crystal & space group & theory & volume [Å³/atom] \\
\hline
ordered Zr$_{0.5}$Ti$_{0.5}$In & P4/mmm, No. 123 & DFT-r2SCAN & 21 \\
NbPb$_7$S$_2$ & P$\bar{6}$m2, No. 187 & r²SCAN+rVV10 & 27 \\
ReIrB$_2$ & P$\bar{6}$m2, No. 187 & DFT-r2SCAN & 11 \\
AgFeCl$_6$ & P$\bar{1}$, No. 2 & r²SCAN+rVV10 & 24 \\